Calculated properties

Pd7SnP2 in Fmmm, (110) surface, 5.9 Å film | r2SCAN meta-GGA | surface energy per unit area: 1.19 J/m²
tetragonal PdCaBN(100) surface in P4/nmm, 5.6 Å thick layer | r2SCAN meta-GGA | surface energy per unit area: 1.40 J/m²
tetragonal BiSr$_4$Te$_2$Br(100) surface in I4/mmm, 16.4 Å thick layer | HSE06 hybrid DFT | surface energy per unit area: 0.31 J/m²
tetragonal MoCs$_2$OBr$_5$(100) surface in I4mm, 15.0 Å thick layer | HSE06 hybrid DFT | surface energy per unit area: 0.07 J/m²